Calculated properties

- AuSi4Sb2 (C2/m), -1% biaxial strain in the (001) plane: mBEEF calculated VBM–CBM gap 0.00 eV
- BaAuP (P-6m2), uniaxial [0001] strain of +0.5%: HLE17 calculated VBM–CBM gap 0.00 eV
- In4Ga3As6Sb (R3m): r2SCAN calculated VBM–CBM gap 0.00 eV
- Co2Pt4AuCu (P4mm), -3% biaxial strain in the (110) plane: PBEsol+DMFT calculated VBM–CBM gap 0.00 eV